{"formula": "PbZrO3", "sg": "P4mm, tetragonal", "xc": "HSE06@PBE", "calculated smallest valence-to-conduction band gap at the same k-point [eV]": 3.690}